DFT results

Cu3RuY4, (110) film, approx. thickness 7 Å, Ni instead of the outermost Cu by HSE06 hybrid DFT => density of states N(E) averaged over approximately E_F ± 0.2 eV 0.639 states/eV per atom
Ti10PtSb5 (I422), neutral Ti-on-Sb antisite (next to 2 Pt and 8 Ti), 32-atom cell, from the pure elements by MACE-MPA-0 (machine-learned potential) => energy of formation 1.10 eV
KSe4TeTl (Cm, #8), neutral Te antisite on the Se site (site 2 of 2), 28 atoms/cell by DD-PBE0 => computed maximum gap around the Fermi energy 1.051 eV, computed HOMO-LUMO gap 1.051 eV
HfPtSe8Sn2 (Cm, #8) by rev-vdW-DF2 => atomic volume 25.6 Å³ per atom
FeNi3 (P63/mmc, #194), Al incorporated on the Fe sublattice, 1 out of 6 by DFT (PBEsol) => ΔE_sub -1.30 eV
ILaNa2O6 (R-3, #148), Ba incorporated on the La sublattice, 1 out of 7 by HSE06+SOC (remark: doubtful: the k-mesh, or the interpolation on it, may be too coarse) => computed maximum gap around the Fermi energy 4.303 eV
GaK(010) slab (Pnma, #62), 8.9 Å thin film by DFT (PBEsol) (remark: doubtful) => density of states N(E) averaged over approximately E_F ± 0.2 eV 0.560 states/eV per atom
V3Cr (P4/mmm) by DFT (PBEsol) (remark: without LO-TO splitting) => maximum zone-center phonon frequency (no LO-TO splitting) 302 1/cm
AuMg4Zn3 (R-3m, #166), Ag incorporated on the Au sublattice, 1 out of 4 by r2SCAN meta-GGA => a 4.618 Å, cell parameter along the c axis 22.57 Å, ⟨d⟩ from the doped site to its 8 NNs 2.839 Å, change in average atomic volume 0.264 %
Pt3Se5Te5V2 (Cm, #8), sheet, 2-layer by r2SCAN+D3(BJ) => magnetization M 0.14 Bohr magnetons per atom
KScRu2O6 (Imm2), (100) surface, 5.6 Å film by BEEF-vdW => magnetization M 0.39 Bohr magnetons per atom
B4ReU(010) slab (Cmmm, #65), 4.6 Å thin film by MS1 (remark: doubtful: it includes the strain energy of another functional's geometry) => surface energy per unit area 2.88 J m⁻²
BiLa2SbTe2 (P-4m2, #115), neutral Te self-interstitial, 24 atoms/cell by HSE06 hybrid DFT => computed HOMO-LUMO gap 0.000 eV
NiAgCu2Al6 (Cm), (010) surface, 4.1 Å film by HSE06 hybrid DFT (remark: doubtful: it includes the strain energy of another functional's geometry) => surface energy per unit area 1.16 J m⁻²
Mo4YZr (F-43m, #216) by N12 => density of states N(E) averaged over approximately E_F ± 0.4 eV 0.916 states/eV per atom
BaV2CoO8 (P-3), (11-20) surface, 7.7 Å film by DFT (PBEsol) => density of states N(E) averaged over approximately E_F ± 0.2 eV 0.278 states/eV per atom, spin polarization around the Fermi energy -89.00 %, maximum spin magnetic moment on a single atom 1.855 μB
IrSiTa (Pnma, #62), Hf incorporated on the Ta sublattice, x_Hf = 12.5% by rev-vdW-DF2 => density of states N(E) averaged over approximately E_F ± 0.4 eV 0.349 states/eV per atom
La2O2SSe (Cmc21, #36) by SevenNet-l3i5 (machine-learned potential) => formation energy from the elements -2.64 eV atom⁻¹
Co3NiS8 (C2/m) by r2SCAN+rVV10 => atomic volume 15.0 Å³ per atom
F2MgMn2O8P2 (P1, #1), neutral vacancy on the F sublattice (next to 2 Mn), 30 atoms/cell by B1WC => computed maximum gap around the Fermi energy 1.823 eV, computed HOMO-LUMO gap 1.823 eV, net spin magnetic moment per cell 17 μB, maximum spin magnetic moment on a single atom 4.546 μB
AuHfN, (010) film, ca. 10 Å thick, in the ordered crystal's own setting by HSE06 hybrid DFT => density of states N(E) averaged over approximately E_F ± 0.2 eV 0.265 states/eV per atom
Cl5Cs2MoO(100) slab (I4mm, #107), 10.7 Å thin film by DFT-LDA => VBM depth below vacuum 5.10 eV
Co3Cu3Ni2 (R3m, #160) by PET-OMat-S (machine-learned potential) => bulk modulus 175 GPa
CdCl2 (R-3m), sheet, 1 layer by r2SCAN+D3(BJ) => VBM depth below vacuum 8.36 eV
NiCu3 (P4/mmm), (110) surface, 3.5 Å film by r2SCAN+rVV10 => work function Φ 4.88 eV
AsGe2La4 (I-42d, #122), Al incorporated on the Ge sublattice, 1 out of 8 by r2SCAN+SOC => density of states N(E) averaged over approximately E_F ± 0.4 eV 0.699 states/eV per atom
AsMgP (Pna21, #33) by TASK => electron effective mass 0.52 m0
AgSbTe (C2/m, #12) by HSEsol+SOC (remark: doubtful: this method may have relaxed the cell to another structure than the given one) => density of states N(E) averaged over approximately E_F ± 0.4 eV 0.150 states/eV per atom
AlPt7 (Fm-3m, #225), Ga incorporated on the Al sublattice, 1 out of 4 by r2SCAN+SOC => ΔE_sub 0.96 eV
GaInSTe (P-3m1, #164), sheet, 3-layer by r2SCAN+D3(BJ) (remark: doubtful) => electron affinity χ 4.94 eV
Cd2Hg2S5Zn(010) slab (Cm, #8), 6.1 Å thin film by DFT (PBEsol) => computed smallest direct gap 1.419 eV
Al2Ga2InSb5(010) slab (Cm, #8), 4.4 Å thin film by HSE06 hybrid DFT => mean nearest-neighbor separation 2.633 Å, slab thickness between the outermost nuclei 2.961 Å, shortest interatomic distance 2.607 Å